Task: estimate the r2SCAN+rVV10 result for one CO molecule in compacted amorphous SiO₂ (at one cell's lowest site, centred 2.42 Å from the nearest atom of the undisturbed glass, closest contact C to O 2.60 Å) (remark: not checked against measurements; the glass is a bond-switching model).
Answer: E(host + dissolved gas) − E(host) − E(free gas) 0.22 eV and zero-point energy correction to the solution energy 0.05 eV

Q: What does optB86b-vdW on r2SCAN geometries give for a Co_{N} center in TaN (P6̄m2, #187) (remark: not checked against measurements)?
A: The Co impurity formation energy, referenced to bulk Co and N₂ is 7.91 eV.

Task: estimate the RPBE on r2SCAN geometries result for a Zr_{Al} center in NiAl (Pm3̄m, #221) (remark: not checked against measurements).
Answer: heat of solution of zirconium (references: bulk Zr and bulk Al) 0.96 eV

Q: What does DFT-r2SCAN give for the V_Si–C complex in IrSi (Pnma, #62) (C next to 4 Ir, including the vacancy's formation, C taken from CH4 with release of H2, removed Si referred to the pure element) (remark: not checked against measurements)?
A: The solution energy E_sol excluding zero-point energy is 5.52 eV and the solution energy E_sol including zero-point energy is 4.95 eV.